Computed values

With r2SCAN, we obtain for Sm2OSeF2 in P63/m (at 300 K) an a-axis lattice thermal conductivity of 2.1 W m⁻¹ K⁻¹, a LTC along the b-axis of 2.1 W m⁻¹ K⁻¹ and a lattice thermal conductivity κ_l in the c direction of 6.5 W m⁻¹ K⁻¹. Calculations on the magnesium cobalt vanadium oxide Mg14CoVO16 in Pmmm (calculated at 300 K) with r²SCAN+U yield an a-axis lattice thermal conductivity of 36 W m⁻¹ K⁻¹, a LTC along the b-axis of 32 W m⁻¹ K⁻¹ and a lattice thermal conductivity κ_l in the c direction of 31 W m⁻¹ K⁻¹.